First-principles data

Q: What does DFT-r2SCAN give for an In atom (bonded to 5 O at 2.08 to 2.19 Å) (the higher in coupling of 2 such) in amorphous oxide with a metal composition of In:Ga:Zn = 5:1:6 (defect-free, quenched sample 6) (remark: such values missed their lab check, which had only other elements; a learned potential made the glass)?
A: The C_Q(¹¹⁵In) is 176 MHz and the ηQ is 0.57.

Task: estimate the DFT-HSE06 result for a Zn substitutional on Zr (Zn_Zr) in monoclinic zirconium dioxide (charge -1, spin 1/2, about C1 symmetry, nucleus: Zr with 7 O at 2.06 to 2.28 Å, 2.13 Å from the atom with the most spin) (remark: this charge is never the stable one; the isotropic part is numerically unsure by about 3 MHz; the isotropic part lacks core polarization).
Answer: zirconium-91 principal hyperfine coupling (smallest in magnitude) 9.55 MHz, ⁹¹Zr principal hyperfine coupling constant of intermediate magnitude 10.3 MHz and A(⁹¹Zr) principal value (largest in magnitude) 11.7 MHz

Task: estimate the HISS result for an interstitial F atom (Fᵢ) in bixbyite indium(III) oxide (net spin 1 μB at charge 0 and 0 μB at charge -1) (remark: the host also self-traps holes; such values missed their lab check).
Answer: E_abs for hole photoemission to the valence band from q = 0 (vertical) 3.31 eV

Q: What does PBEsol ΔSCF on r2SCAN+rVV10 geometries give for a Si atom (bonded to 2 H and 2 Cl, and to O of the surface) of intact adsorbed SiH2Cl2 on AlN(101̄0) fully covered with Al-OH and N-H groups (one OH per top Al, one H per top N) (coverage 1.08 per nm²) (remark: not checked against measurements; the surface is metastable, as it has a lower form)?
A: The Si 2p3/2 XPS chemical shift vs. Si bonded to 2 H and 2 Cl in SiH₂Cl₂ vapor is -2.04 eV.

Q: What does binary-encounter-Bethe (BEB) theory on G0W0 levels//ωB97X-D3(BJ) give for gaseous Mo(NtBu)2(NMe2) (name: bis(tert-butylimido)(dimethylamido)molybdenum) (remark: not checked against measurements)?
A: The total electron-impact ionization cross section at 8 eV is 0.117 Å², the total electron-impact ionization cross section at 10 eV is 1.15 Å², the total electron-impact ionization cross section at 12 eV is 2.83 Å², the total electron-impact ionization cross section at 15 eV is 7.39 Å², the total electron-impact ionization cross section at 20 eV is 17.1 Å² and the total electron-impact ionization cross section at 30 eV is 30.7 Å².

Task: estimate the DFT-r2SCAN result for an O atom (bonded to 2 In and 2 Zn; 3.34 Å from the defect) at an O vacancy holding two H (charge 0; as two H on metals; the missing O was bonded to 1 In, 1 Ga and 2 Zn; nearest metals Ga at 1.8 Å, Zn at 2.1 Å, In at 2.4 Å, Zn at 2.6 Å and Ga at 3.3 Å) in amorphous oxide with a metal composition of In:Ga:Zn = 1:1:4 (remark: not checked against measurements; a learned potential made the glass; with the core hole its sign may differ).
Answer: ΔEB(O 1s, initial state) with respect to the pristine-film O average 0.10 eV and initial-state O 1s core-level binding energy shift relative to the same atom in the defect-free structure 0.08 eV

Task: estimate the ωB97M-V//r2SCAN+rVV10 result for the reaction Al* + 3 F* + 2 THF(g) → Al vacancy + AlF3(THF)2(g) at a top Al atom (originally bonded to 6 F) on α-AlF₃(011̄2) at its sixfold-coordinated site (1.92 nm² cell) (remark: not checked against measurements).
Answer: overall reaction energy per atom removed 2.98 eV

Task: estimate the LAK ΔSCF on r2SCAN geometries result for a Zn atom (with a share of the trapped electrons; neighbours O at 1.97, 1.98 and 2.19 Å; nearest metal In at 2.62 Å; 2.77 Å from the defect) at interstitial H (charge -1; as a hydroxyl; nearest metals Zn at 2.4 Å, Ga at 2.4 Å, In at 2.7 Å, Zn at 2.8 Å and Zn at 2.8 Å) in amorphous oxide with a metal composition of In:Ga:Zn = 1:3:2 (remark: not checked against measurements; a learned potential made the glass; metals trap two of the electrons, and in HSE06 such forms are almost never as stable as charge +1; without the cell's charged background, about 0.2 eV higher per unit of positive charge).
Answer: Zn 2p core-level shift (CLS) from the mean Zn binding energy in the pristine film -0.09 eV

Q: What does LC-ωPBE-D3(BJ)/SMD//B3LYP-D4 give for the reaction of the SiGe model cluster GeH₃-SiH₃ with OH⁻ and N(CH₃)₄⁺ in water that breaks the Ge–Si bond (3 further explicit waters, etchant at 1 mol/L, its parts already together, direct path with no adduct) (remark: this method missed its lab check; the change with temperature is unreliable; ωB97M-V's barriers for Ge and SiGe are far above those from measured etch rates)?
A: The common logarithm of the transition-state theory (TST) rate per bond per second with 1 molar pre-associated etchant at 80 °C is -5.8.

Q: What does rev-vdW-DF2 give for the reaction Mo(N(CH3)2)4* + H* → Mo(N(CH3)2)3* + HN(CH3)2* on Si-terminated tetragonal MoSi2(112) precovered with 4.8 H per nm² (1.65 nm² cell) (remark: this method missed its lab check on clean surfaces' barriers; the barrier may be too low, as DFT didn't follow the whole path; DFT didn't follow the whole path)?
A: The ΔE‡ from the separately adsorbed reactants is 1.52 eV.

Task: estimate the r2SCAN-D4//ωB97X-D3(BJ) result for the gas-phase reaction (cod)Ir(acac) + SiHCl₃ → (cod)Ir(SiCl₃) + acacH (Hacac: acetylacetone (enol), acac: acetylacetonate, cod: 1,5-cyclooctadiene) (remark: not checked against measurements).
Answer: enthalpy of the singlet transition state for step 2 of 2 relative to the separated reactants at 298 K 18.2 kJ mol⁻¹

Q: What does DFT-r2SCAN give for vanadium trialuminide (VAl₃) (I4/mmm) (D022 structure, in tension along [100], other stresses relaxed) (remark: run without spin, though a magnetic state lies lower at the highest stress; past the first instability in r2SCAN)?
A: The true tensile stress σ at ε = 13.8% is 21.6 GPa, the true tensile stress σ at ε = 15% is 22.0 GPa, the true tensile stress σ at ε = 15.6% is 21.8 GPa, the true tensile stress σ at ε = 16.2% is 19.1 GPa and the true tensile stress σ at ε = 17.5% is -0.05 GPa.

Q: What does r2SCAN+rVV10 give for the etch step (*Ge)SiBr3 + H2O(g) → *GeH + SiBr3(OH)(g) (H2O breaking the last Si-Ge back bond) on (111) surface of germanium with every outermost atom terminated by a single hydrogen atom (1.25 nm² cell) (remark: its k-points omit Γ, so the gap may be too wide)?
A: The slab HOMO energy vs. vacuum before the reaction step is -4.95 eV, the energy of the lowest unoccupied state of the initial slab, referenced to vacuum is -3.46 eV and the highest occupied energy level of the slab relative to vacuum after the reaction step and removal of any gaseous product is -4.69 eV.

Q: What does r2SCAN+rVV10 give for a Ga substitutional on Zn (Ga_Zn) in ordered Mg₀.₅Zn₀.₅Se (P4̄m2) (an ordered alloy) (remark: this charge state isn't settled)?
A: The minimum Ga–Se interatomic distance in charge state 0 is 2.60 Å and the distance of the Ga atom from the lattice site, charge 0 is 0.04 Å.

Q: What does r2SCAN ΔSCF on r2SCAN+rVV10 geometries give for a surface Pd atom (bonded to 9 Pd, and to Ti of the adsorbate; 0.1 Å above the adsorbate-free surface's top heavy atom) beside the adsorbed product of the step Ti(NMe2)4 → Ti(NMe2)3* + NMe2* on Pd(111) (clean surface) (coverage 0.95 per nm²) (remark: its lab check passed, but had no case like this; the product may have lower forms)?
A: The EB(Pd 3d5/2) (EF = 0, calibrated to one experimental line) is 335.76 eV, the Pd 3d5/2 binding energy shift relative to the substrate peak is 0.67 eV, the initial-state term of ΔEB(Pd 3d5/2) relative to the substrate line is 0.16 eV and the screening component of the substrate-referenced palladium 3d5/2 binding-energy shift is 0.51 eV.

Q: What does DD-PBE0 on HSE06 geometries give for S at a substitutional site paired with S at a substitutional site (S_C–S_C) in cubic diamond (carbon) (charge -1, spin 1/2, about Cs symmetry, nucleus: C with 4 C at 1.48 to 1.56 Å, 2.43 Å from the atom with the most spin, mean of 2 alike)?
A: The A_iso(¹³C) is 33.7 MHz, the axial component b of the carbon-13 hyperfine tensor (A∥ = a + 2b) is 1.69 MHz and the N↑ − N↓ in the atom's Voronoi cell is 0.014 electrons.

Q: What does RPBE on rescaled r2SCAN geometries give for cleavage fracture on a (100) plane decorated with Hf_Mo substitutional defects in molybdenum (Mo) (Im3̄m) (2.52 Hf per nm² or 1 per 4 primitive cells of the plane, neutral cell, cut between atomic planes 1.58 Å apart) (remark: not checked against measurements; may be of another magnetic state)?
A: The Griffith work of fracture after relaxation (both fracture surfaces together) is 5.69 J m-2.

Task: estimate the PBEsol on HSE06 geometries result for Sr on Hf's site next to Sr on Hf's site in HfO2 (Pca21) (charge -1, spin 1/2, about C1 symmetry) (remark: the electron may be partly the host's own).
Answer: N↑ − N↓ summed over all Hf atoms -0.01 electrons, N↑ − N↓ summed over all O atoms 0.98 electrons and N↑ − N↓ summed over all Sr atoms 0.02 electrons

Task: estimate the G0W0@ωB97X-D3(BJ)//ωB97X-D3(BJ) result for gaseous Mg(NEtMe)(OH) (name: (ethylmethylamido)(hydroxo)magnesium).
Answer: negative of the energy of occupied level 1 relative to vacuum, counted from the highest, degenerate levels grouped 7.7 eV

Task: estimate the PBEsol + non-self-consistent spin-orbit coupling on rescaled r2SCAN geometries result for a free-standing [110] nanowire (d = 0.64 nm) of Mo₃Al (Pm3̄n) (15 atoms per repeat, as Al4Mo11, 300 K, current along the wire) (remark: not checked against measurements).
Answer: ballistic electrical conductance for a chemical potential shift of -0.2 eV 1.80 G₀, ballistic electrical conductance for a chemical potential shift of -0.1 eV 1.27 G₀, ballistic electrical conductance for a chemical potential shift of +0.1 eV 2.47 G₀ and ballistic electrical conductance for a chemical potential shift of +0.2 eV 2.63 G₀

Task: estimate the rev-vdW-DF2 result for the band of the Si-O stretch of OH bonded to Si (mixed with the motion of the slab's own bonds; the higher in wavenumber of 2 such; 2 modes per cell) at the reacting site after the step O-H* + SiMe3(NC4H8) → O-SiMe2(NC4H8)* + CH4 on (101) surface of α-cristobalite SiO₂ with 4.9 Q³ silanols/nm² (1.6 nm² cell) (remark: such values missed their lab check in r2SCAN+rVV10; the product may have lower forms).
Answer: harmonic freq. (intensity-weighted avg.) 954 1/cm

Q: What does rev-vdW-DF2 give for the AlH(CH₃)₂ adsorbate on the Al termination of Al₃Ta(110) with an existing N(CH₃)₂ adlayer (3.6 N(CH₃)₂ nm⁻²) (1.4 nm² cell)?
A: The adsorbate net charge from Bader charge analysis is -0.96 e, the adsorbate-induced work function change is 0.09 eV and the highest-frequency harmonic mode of the adsorbate is 3021 1/cm.

Task: estimate the DFT-PBEsol result for HfO₂ (Pca2₁) doped with Ti at 12.5% of the cation sublattice ((001) film at -2% biaxial strain, one quasi-random Hf28Ti4O64 cell, uniform polarization reversal with oxygen crossing the cation planes, through Pbcm) (remark: the same calculation in r2SCAN+rVV10 missed its lab check; real films switch at far lower fields).
Answer: intrinsic coercive field from the maximum slope of the switching path, forward 16.1 MV/cm and ideal coercive field from the steepest point of the switching energy profile, backward 15.5 MV/cm

Task: estimate the HSE06-D3(BJ) on r2SCAN+rVV10 geometries result for one He guest atom on free-standing monolayer 1H-MoS₂ in which one S of the top face is swapped for O (in its physisorption well on the upper side).
Answer: computed electronic bandgap at the Gamma point (periodic sheet, 81 atoms) 2.12 eV

Q: What does rev-vdW-DF2 give for the reaction Ni(tmeda)Cl2(g) + 2/3 NH3(g) → Ni(s) + tmeda(g) + 1/3 N2(g) + 2 HCl(g) (tmeda: tetramethylethylenediamine) (remark: this method missed its lab check, putting depositions too far uphill)?
A: The reaction energy without zero-point or thermal corrections is 1.21 eV, the ΔG at 200 °C with each gas at 1 bar is -0.35 eV, the ΔG at 300 °C with each gas at 1 bar is -0.61 eV and the ΔG at 400 °C with each gas at 1 bar is -0.88 eV.

Q: What does HSE06 on r2SCAN+rVV10 geometries give for sphalerite-type AlN with Mg and Sn occupying 16.7% and 16.7% of the cation sublattice, respectively (stress-free, one quasi-random Al32Mg8Sn8N48 cell) (remark: this method missed its lab check)?
A: The computed bandgap (counting any defect levels) is 3.04 eV.

Q: What does LAK with a full core hole on r2SCAN geometries give for an O atom (of a hydroxyl; neighbours In at 2.07 Å (which has 5 O), In at 2.15 Å (6 O); H at 0.989 Å; 0.99 Å from the defect) at interstitial H (charge +1; as a hydroxyl; nearest metals Zn at 2.4 Å, In at 2.6 Å, In at 2.7 Å, In at 2.7 Å and Zn at 3.0 Å) in amorphous oxide of In and Zn in the atomic ratio 2:1 (1 eV broadening, energy scale calibrated to ZnO's measured peak) (remark: not checked against measurements; a learned potential made the glass; includes a lasting rearrangement of the glass)?
A: The X-ray absorption cross section at the single peak of the oxygen K edge is 1.30 Mb.

Q: What does optB88-vdW//rev-vdW-DF2 give for the reaction CH3CH2I* → CH3CHI* + H* on Ir(111) precovered with 1.9 (Cp) per nm² (1.61 nm² cell) (remark: the same calculation in rev-vdW-DF2 missed its lab check on clean surfaces' barriers; the layer has a lower arrangement that the search missed; further bonds break past the saddle)?
A: The ETS − EIS, with the adsorbed reactant as initial state is 1.12 eV and the reverse activation energy relative to the separately adsorbed products is 1.20 eV.

Task: estimate the optB88-vdW//rev-vdW-DF2 result for (110)-oriented RuAl with Al(N(CH₃)₂)2F adsorbed on its Al/Ru-terminated surface (remark: the same calculation in rev-vdW-DF2 missed its lab check on binding energies).
Answer: G_ads (harmonic), 10 Pa, 200 °C -1.35 eV, G_ads (harmonic), 10 Pa, 300 °C -1.03 eV and G_ads (harmonic), 10 Pa, 400 °C -0.72 eV

Task: estimate the DFT-r2SCAN result for an O atom (bonded to 2 In and 1 Ga at 1.84 to 2.14 Å) in amorphous oxide of In and Ga in the atomic ratio 2:1 (defect-free, quenched sample 7) (remark: such values missed their lab check; a learned potential made the glass).
Answer: ¹⁷O NMR quadrupolar coupling parameter C_Q 5.59 MHz and ηQ 0.45

Q: What does HSE06 on r2SCAN geometries give for an O atom (bonded to 3 Ga; 2.78 Å from the defect) at interstitial H (charge -1; as H on metal; nearest metals Ga at 1.6 Å, Ga at 2.7 Å, Zn at 2.8 Å, Zn at 3.0 Å and Ga at 3.0 Å) in amorphous oxide of Ga and Zn in the atomic ratio 2:1 (remark: such values missed their lab check; a learned potential made the glass; usually not the lowest form at this charge; includes a lasting rearrangement of the glass)?
A: The ¹⁷O NMR quadrupolar coupling parameter C_Q is 4.32 MHz.

Q: What does binary-encounter-Bethe (BEB) theory on G0W0 levels//ωB97X-D3(BJ) give for gaseous SO2Cl (name: chlorodioxosulfur) (remark: this method missed its lab check)?
A: The total electron-impact ionization cross section at the peak is 8.72 Å².